Calculated properties

Calculations on trigonal YScInN₃ (#156) with PET-OMat-S (machine-learned potential) yield a G_Hill of 91.88 GPa, an E_Hill of 231.8 GPa, a second-order elastic constant C11 of 316.1 GPa, a second-order elastic constant C12 of 99.19 GPa, a second-order elastic constant C13 of 80.98 GPa and a second-order elastic constant C33 of 306.1 GPa.